the gas-phase dissociative ionization e⁻ + Se(CF3) → Se + CF3⁺ + 2 e⁻ was studied in PBE0-D3(BJ)//ωB97X-D3(BJ) (remark: not checked against measurements), where its thermochemical threshold energy at 0 K equals 11.68 eV. Within LAK on r2SCAN geometries, an O atom (bonded to 1 In and 3 Zn; 3.20 Å from the defect) at an O vacancy holding one H (charge +1; as H on metal; the missing O was bonded to 1 Ga and 2 Zn; nearest metals Ga at 1.8 Å, Zn at 2.0 Å, Zn at 2.5 Å, Zn at 3.5 Å and Zn at 3.7 Å) in amorphous In-Ga-Zn-O (In:Ga:Zn = 1:1:2) (remark: such values missed their lab check; a learned potential made the glass) is found to have a quadrupole coupling C_Q of ¹⁷O of 1.52 MHz. Within r²SCAN, La_Y in rhombohedral yttrium oxyfluoride [No. 166] (remark: this charge state isn't settled; may be far off, from a poor partition) is found to have a Bader charge of the La atom (defect charge +3) of 2.24 e, a Bader charge of the La atom (defect charge 0) of 2.20 e, a Bader charge of the La atom (defect charge -1) of 1.94 e and a Bader charge of the La atom (defect charge -2) of 1.65 e. V_Si in 4H-silicon carbide (4H polytype, charge -2, spin 1, on the quasi-cubic site of Si, about Cs symmetry, nucleus: Si with 4 C at 1.82 to 1.90 Å, 3.69 Å from the atom with the most spin, mean of 2 alike) was studied in PBEsol on HSE06 geometries (remark: not fully relaxed; the isotropic part lacks core polarization), where its isotropic ²⁹Si hyperfine coupling a equals 9.55 MHz and its axial ²⁹Si hyperfine coupling b (A∥ = a + 2b) equals 0.15 MHz. Within detailed balance with unit sticking on optB88-vdW//rev-vdW-DF2, SiH3Cl(ads) on hex. MoSi2(10-11) (Si-term.) (remark: the same calculation in rev-vdW-DF2 missed its lab check on binding energies) is found to have a log10 of the desorption rate constant in s⁻¹ (200 °C) of 11.1, a log10 of the desorption rate constant in s⁻¹ (300 °C) of 11.6 and a log10 of the desorption rate constant in s⁻¹ (400 °C) of 12.0. polar orthorhombic (Pca21) Hf0.5Zr0.5O2 with Y on 6.25% of the cation sites and Ta on 6.25% of the cation sites (stress-free, one quasi-random Hf14Zr14Y2Ta2O64 cell) was studied in GGA-PBEsol (remark: not checked against measurements), where its mean optical permittivity equals 5.34. Within HISS, an O vacancy with added NH near the interface of amorphous Al2O3 on amorphous InGaZnO4 (0.6 Å into the amorphous Al2O3 from interface 1) (remark: one site in one model; a lower structure may be missing; the passivant doesn't stay bonded at the defect; not checked against measurements) is found to have a binding energy (positive if bound) relative to a free NH radical (charge +2 before and after) of 0.47 eV, a binding energy (positive if bound) relative to a free NH radical (Fermi level at the VBM of amorphous InGaZnO4) of 0.47 eV, a binding energy (positive if bound) relative to a free NH radical (Fermi level at mid-gap of amorphous InGaZnO4) of 0.80 eV and a binding energy (positive if bound) relative to a free NH radical (Fermi level at the CBM of amorphous InGaZnO4) of 4.36 eV. Within r2SCAN+rVV10 on rescaled rev-vdW-DF2 geometries, one platinum atom incorporated in delta-phase Ni2Si at the silicon lattice site 0.6 Å below the (100) surface terminated by nickel (axes b < a < c) (remark: the same calculation in rev-vdW-DF2 missed its lab check on pure metals; the clean slab may be magnetic) is found to have a substitution energy (Pt taken from solid Pt, Si returned to solid Si) of 2.14 eV. Within r²SCAN, an In atom (bonded to 5 O; 2.27 Å from the defect) at an O vacancy (charge +2; the missing O was bonded to 3 In and 1 Zn; nearest metals Zn at 1.7 Å, In at 2.2 Å, In at 2.3 Å, Ga at 3.1 Å and Ga at 3.3 Å) in InGaZnO4 in the amorphous phase (remark: such values missed their lab check, which had only other elements; a learned potential made the glass; includes a lasting rearrangement of the glass) is found to have a quadrupole coupling C_Q of ¹¹⁵In of 220 MHz and a field-gradient asymmetry η of 0.53. Within r2SCAN + one-dimensional multiphonon theory with HSE06 coupling, the C_Ge–H_i complex in germanium (net spin 1 μB at charge 0 and 0 μB at charge -1, in a metastable form at charge 0) (remark: it has rearranged away from the named sites; one charge would lose its carrier to a band; the carrier changes its orbital on the way; depends on the cell's size; from an extrapolated curve; such values missed their lab check badly, and real capture can be far faster) is found to have a direct multiphonon capture cross-section at 300 K (electron capture at charge 0) of 4.6e-15 cm². the aqueous cleavage of the Si-N bond of Si(NHSiH3)2(OH)-NHSiH3 (a cluster model of silicon nitride) by NH2OH (by its O) (3 further explicit waters, etchant at 1 mol/L, associative path) was studied in B3LYP-D4/C-PCM (remark: this method missed its lab check; ωB97M-V's Si-N barriers are far below those from measured etch rates), where its Gibbs energy rise at 25 °C (between the two points that set ωB97M-V's barrier) equals 73.4 kJ/mol. La3Ni4Ga2 [C2/m] (r2SCAN structure, axes b < c < a) was studied in HSE, where its mean Fermi velocity equals 3.86 ×10⁵ m/s. The reaction Ru(CO)3(tmm·H)* + H2 → RuH(CO)3(tmm·H)* + H* (with that H on an atom that held the fragment) on amorphous SiO2 with 4.1 OH per nm², carrying the product of O-H* + Ru(tmm)(CO)3 → O-Ru(CO)3(tmm·H)* (1.45 nm² cell, gas at 10 Pa) was studied in transition-state theory on optB88-vdW//r2SCAN+rVV10 (remark: not checked against measurements; one patch of a glass that a learned potential made; the slab has a lower form; with estimated vibrations), where its log10 of the rate constant of the reaction from the adsorbed state in s⁻¹ (250 °C) equals -1.4. cyclo[CH2CHCHCHCHCH]* → C6H6* + H* on Ir(111) was studied in RPBE//rev-vdW-DF2, where its activation barrier from the adsorbed reactant equals 0.55 eV. electron-attachment-induced CO loss from gas-phase Fe(CO)4(PH3) giving Fe(CO)3(PH3)⁻ was studied in PBE0-D3(BJ)//ωB97X-D3(BJ) (remark: not checked against measurements), where its thermochemical threshold energy at 0 K equals -0.03 eV. The reaction Ru(dmbd)(CO)3 → Ru(dmbd)(CO)2* + CO (Ru(dmbd)(CO)3 = tricarbonyl(2,3-dimethylbutadiene)ruthenium) on amorphous HfO2 with 6.7×10¹⁴ OH/cm² (1.19 nm² cell, gas at 10 Pa) was studied in transition-state theory on HSE06-D3(BJ)//r2SCAN+rVV10 (remark: r2SCAN+rVV10 missed its lab check on sticking probabilities; one patch of a glass that a learned potential made; other bonds change too; the saddle may be that of another motion), where its log10 of the net rate per site in s⁻¹, ignoring competing reactions (150 °C) equals -10.1, its log10 of the net rate per site in s⁻¹, ignoring competing reactions (250 °C) equals -8.1, its log10 of the net rate per site in s⁻¹, ignoring competing reactions (350 °C) equals -7.0 and its log10 of the net rate per site in s⁻¹, ignoring competing reactions (450 °C) equals -6.2. An In atom (neighbours O at 2.08, 2.08, 2.16 and 2.29 Å; H at 1.81 Å; nearest metal In at 2.99 Å; 1.81 Å from the defect) at an O vacancy holding one H (charge 0; as H on metal; the missing O was bonded to 3 In; nearest metals In at 1.7 Å, Zn at 2.4 Å, In at 2.5 Å, Zn at 2.5 Å and Zn at 3.2 Å) in amorphous indium zinc oxide with an atomic In:Zn ratio of 2:1 was studied in LAK on r2SCAN geometries (remark: not checked against measurements; a learned potential made the glass; the structure isn't a minimum in HSE06; it may ionize in a larger cell; the isotropic part lacks core polarization; this form is never the stable one in HSE06), where its isotropic ¹¹⁵In hyperfine coupling equals -167 MHz, its principal ¹¹⁵In hyperfine value (smallest in size) equals -148 MHz, its principal ¹¹⁵In hyperfine value (middle in size) equals -174 MHz and its principal ¹¹⁵In hyperfine value (largest in size) equals -179 MHz. Within r2SCAN+rVV10, tetragonal (P42/nmc) Hf0.5Zr0.5O2 with Gd on 3.12% of the cation sites and Ta on 3.12% of the cation sites (stress-free, one quasi-random Hf15Zr15GdTaO64 cell) is found to have a density of 8.387 g/cm³. The etch step (*Ge)2(*SiH)GeH + I(g) → (*Ge)2(*SiH)Ge• + HI(g) (I• taking H) on Si0.5Ge0.5(100)-(2×1), with one H on each dimer atom (1.22 nm² cell) was studied in RPBE//r2SCAN+rVV10 (remark: not checked against measurements; one random arrangement of the alloy; without the halogen atom's spin-orbit coupling), where its reaction energy (from the separated reactants to the separated products) equals -0.34 eV. The etch step (*Si)SiF3 + HF(g) + H2O(g) → *SiH + H2O(g) + SiF4(g) (HF breaking the last Si-Si back bond, with H2O as the proton's relay; once the site has reacted with 2 HF) on (111) surface of silicon with one H atop every top-layer Si atom (1.15 nm² cell) was studied in RPBE//r2SCAN+rVV10 (remark: r2SCAN+rVV10 missed its lab check on barriers; a lower path may exist), where its activation barrier (from the adsorbed state) equals 1.17 eV, its transition-state energy (relative to the separated reactants) equals 0.90 eV, its reverse barrier (from the adsorbed products) equals 1.81 eV and its overall barrier (largest rise from any state to a later one, desorption included) equals 1.43 eV. One impact of a neutral 25 eV He atom on clean W(100) surface (incident along the normal, on a line that passes 0.70 Å from W at the top and 1.57 Å from W 1.5 Å below the top, slab at 0 K, at the moment of the greatest force on the projectile) was studied in RPBE on r2SCAN geometries (remark: not checked against measurements; one trajectory, not a mean), where its potential energy (relative to the slab at rest and the projectile far away) equals 15.45 eV. AlH(CH3) on Al-terminated RuAl(100) with 22.3 Ru atoms per nm² preadsorbed (1.07 nm² cell) was studied in rev-vdW-DF2 (remark: a bond is so stretched that an adsorbate may be little more than its pieces; the program warned about an electronic state; the layer is metastable), where its shortest bond from adsorbate Al to surface Ru equals 2.51 Å, its shortest bond from adsorbate C to surface Ru equals 2.18 Å, its shortest bond from adsorbate H to surface Ru equals 1.65 Å, its Al-C bond length within the adsorbate equals 2.28 Å and its longest C-H bond length within the adsorbate equals 1.13 Å. Within PBEsol ΔSCF on r2SCAN+rVV10 geometries, a surface Si atom (bonded to 2 Si and 4 Ti, and to C of the adsorbate; level with the adsorbate-free surface's top heavy atom) beside intact adsorbed acetic acid on pristine (001) facet of C54-type TiSi2 (coverage 0.64 per nm²) (remark: its lab check passed, but had no case like this; the thin slab distorts; the surface is metastable, as it has a lower form) is found to have a core-level Si 2p3/2 binding energy (from the Fermi level, calibrated to one measured line) of 99.44 eV and a core-level Si 2p3/2 binding-energy shift (relative to the substrate's own line) of 0.29 eV. The etch step CH3Cl(g) → CH3 (on 1 O) + Cl (on 1 Mg) (CH3Cl breaking its C-Cl bond) on clean MgO(100) surface (1.41 nm² cell) was studied in HSE06-D3(BJ)//r2SCAN+rVV10 (remark: not checked against measurements), where its activation barrier (from the adsorbed state) equals 1.83 eV, its transition-state energy (relative to the separated reactants) equals 1.36 eV, its reverse barrier equals 1.85 eV and its overall barrier (largest rise from any state to a later one) equals 1.83 eV.